{"formula": "C4H3NO3", "sg": "P21/c", "xc": "r²SCAN+rVV10 shifted to the HSE06 gap", "E_onset (direct absorption, α = 1/μm) [eV]": 4.41, "computed optical absorption onset relative to E_g [eV]": 0.20, "E_onset (direct absorption, α = 10/μm) [eV]": 4.49, "absorption coefficient at 589 nm from direct transitions [per μm]": 0.00, "maximum theoretical PV efficiency for a 0.5-micrometer-thick absorber (direct absorption only) [%]": 0.0}
{"formula": "C4 Cl4 S3", "sg": "#2", "xc": "r²SCAN+rVV10 shifted to the HSE06 gap", "E_onset (direct absorption, α = 1/μm) [eV]": 3.05, "computed optical absorption onset relative to E_g [eV]": 0.12, "E_onset (direct absorption, α = 10/μm) [eV]": 3.39, "absorption coefficient at 589 nm from direct transitions [per μm]": 0.00, "maximum theoretical PV efficiency for a 0.5-micrometer-thick absorber (direct absorption only) [%]": 3.9}
{"formula": "KAg2FeV2O8", "sg": "P-3", "xc": "r²SCAN+U shifted to the HSE06 gap", "E_onset (direct absorption, α = 1/μm) [eV]": 3.29, "computed optical absorption onset relative to E_g [eV]": 0.13, "E_onset (direct absorption, α = 10/μm) [eV]": 3.41, "absorption coefficient at 589 nm from direct transitions [per μm]": 0.00, "maximum theoretical PV efficiency for a 0.5-micrometer-thick absorber (direct absorption only) [%]": 2.3}
{"formula": "HgCd4F10", "sg": "R-3m", "xc": "r²SCAN shifted to the HSE06 gap + spin-orbit coupling", "E_onset (direct absorption, α = 1/μm) [eV]": 4.85, "computed optical absorption onset relative to E_g [eV]": 1.11, "E_onset (direct absorption, α = 10/μm) [eV]": 5.66, "absorption coefficient at 589 nm from direct transitions [per μm]": 0.00, "maximum theoretical PV efficiency for a 0.5-micrometer-thick absorber (direct absorption only) [%]": 0.0}
{"formula": "CaTcCl6", "sg": "C2/m", "xc": "r²SCAN+rVV10 shifted to the HSE06 gap", "E_onset (direct absorption, α = 1/μm) [eV]": 3.17, "computed optical absorption onset relative to E_g [eV]": 0.03, "E_onset (direct absorption, α = 10/μm) [eV]": 3.45, "absorption coefficient at 589 nm from direct transitions [per μm]": 0.00, "maximum theoretical PV efficiency for a 0.5-micrometer-thick absorber (direct absorption only) [%]": 2.6}
{"formula": "Cl3 Rb1 Zn1", "sg": "#36", "xc": "r²SCAN+rVV10 shifted to the HSE06 gap", "E_onset (direct absorption, α = 1/μm) [eV]": 5.90, "computed optical absorption onset relative to E_g [eV]": 0.05, "E_onset (direct absorption, α = 10/μm) [eV]": 6.49, "absorption coefficient at 589 nm from direct transitions [per μm]": 0.00, "maximum theoretical PV efficiency for a 0.5-micrometer-thick absorber (direct absorption only) [%]": 0.0}
{"formula": "Ba1 F9 Rb3 Zn2", "sg": "#164", "xc": "r²SCAN shifted to the HSE06 gap", "E_onset (direct absorption, α = 1/μm) [eV]": 7.78, "computed optical absorption onset relative to E_g [eV]": 1.10, "E_onset (direct absorption, α = 10/μm) [eV]": 8.53, "absorption coefficient at 589 nm from direct transitions [per μm]": 0.00, "maximum theoretical PV efficiency for a 0.5-micrometer-thick absorber (direct absorption only) [%]": 0.0}
{"formula": "Cl6 Ga1 In1 Th1", "sg": "#163", "xc": "r²SCAN+rVV10 shifted to the HSE06 gap", "E_onset (direct absorption, α = 1/μm) [eV]": 4.57, "computed optical absorption onset relative to E_g [eV]": 0.33, "E_onset (direct absorption, α = 10/μm) [eV]": 4.85, "absorption coefficient at 589 nm from direct transitions [per μm]": 0.00, "maximum theoretical PV efficiency for a 0.5-micrometer-thick absorber (direct absorption only) [%]": 0.0}